Calculated properties

Task: estimate the r²SCAN on r²SCAN+rVV10 geometries result for an N atom (in a molecule with no bond to the surface; bonded to H, C and N; donating an H bond to O) of intact adsorbed 1,2,4-triazole on Si(100)-(2×1) with every dimer capped by one OH and one H, the OH groups aligned on one side of the row (surface coverage 0.85 nm⁻²) (remark: the surface is metastable, as it has a lower form).
Answer: N Bader charge (ground state) -0.94 e, Bader charge of N with the core hole (hole charge included) -0.98 e and gain in QTAIM electron population of the adsorbate due to the core hole (exaggerates the charge transfer) 0.11

Task: estimate the HSE06 result for Fe on Ga's site next to S on N's site in wurtzite GaN (P63mc) (charge 0, spin 2, about Cs symmetry, nucleus: Fe with 3 N at 1.97 to 2.05 Å and 1 S at 2.29 Å, part of the defect and with the most spin).
Answer: integrated spin magnetization in the atom's Voronoi volume 3.581 electrons, atomic s spin population ρ_s (PAW sphere) 0.030 electrons, integrated p spin density inside the atomic PAW sphere 0.061 electrons and d contribution to the site's PAW-sphere spin magnetisation 3.399 electrons

Task: estimate the DD-PBE0 on HSE06 geometries result for Re on Si's site in zinc-blende SiGe (F-43m) (an ordered alloy, charge 0, spin 1/2, about D2d symmetry, nucleus: Ge with 3 Si at 2.41 Å and 1 Re at 2.42 Å, 2.42 Å from the atom with the most spin, mean of 4 alike).
Answer: integrated spin magnetization in the atom's Voronoi volume -0.001 electrons

Q: What does r2SCAN give for an O atom (bonded to 2 In and 1 Ga; 2.98 Å from the defect) at interstitial H (charge -1; as H on metal; nearest metals In at 1.8 Å, Ga at 2.4 Å, Ga at 2.9 Å, In at 2.9 Å and Zn at 3.0 Å) in amorphous mixed oxide of indium, gallium and zinc in the atomic proportions 3:2:1 (remark: such values missed their lab check; a learned potential made the glass; usually not the lowest form at this charge)?
A: The NQCC C_Q for ¹⁷O is 5.43 MHz and the electric-field-gradient (EFG) asymmetry η is 0.82.